r²SCAN+rVV10 gives one Au atom on a free-standing pristine HfSe₂ monolayer with the octahedral 1T structure (at the transition state for crossing the sheet) (remark: the spin state depends on the k-mesh) a site-projected moment of Au (Hirshfeld scheme) of 0.01 μ_B and a net magnetic moment (spin) of 1 μ_B.